the reaction MoF6* + Si* → MoF5* + SiF* on Mo(110); optB88-vdW//rev-vdW-DF2 (remark: the same calculation in rev-vdW-DF2 missed its lab check; an adsorbed state has a lower form, perhaps behind a barrier; only an estimate, as no saddle converged; further bonds break past the saddle); activation energy relative to the separately adsorbed reactants 0.55 eV
H2 on (131)-oriented C54 TiSi2 with a mixed Si/Ti terminating layer (crystal axes chosen so that a < b < c); detailed balance with unit sticking on r²SCAN+rVV10//rev-vdW-DF2 (remark: the same calculation in rev-vdW-DF2 missed its lab check on binding energies); log10(k_des/s⁻¹) at 200 °C 9.9; log10(k_des/s⁻¹) at 300 °C 10.6; log10(k_des/s⁻¹) at 400 °C 11.0
amorphous TiO2, reaction Ti-O + NH3 → Ti-NH2 + H-O of one molecule with one Ti-O bond, at one 1.92 Å bond picked for a low transition state, with the attacked Ti bonded to 5 O, and the leaving O to 3 Ti at angles of 105° and 114° to the bond; transition-state theory on r²SCAN+rVV10 (remark: not checked against measurements; a learned potential made the glass; other bonds change too; the search is unsure in glasses with a metal; the attacked bond doesn't fully break; no tunnelling or back reaction); log10 of the reaction rate per bond in s⁻¹ at 400 °C, in equilibrium with the gas at 1 bar 0.2; log10 of the reaction rate per bond in s⁻¹ at 900 °C, in equilibrium with the gas at 1 bar 2.3
the reaction 1/2 [CoCl2]2(g) + 8 SiH2Cl2(g) → CoSi2(s) + 6 SiHCl3(g) + 5 H2(g); r²SCAN+rVV10//rev-vdW-DF2 (remark: this method missed its lab check, putting depositions too far uphill); electronic energy of reaction -3.73 eV; reaction free energy at 200 °C with each gas at 1 bar -4.55 eV; reaction free energy at 300 °C with each gas at 1 bar -4.68 eV; reaction free energy at 400 °C with each gas at 1 bar -4.83 eV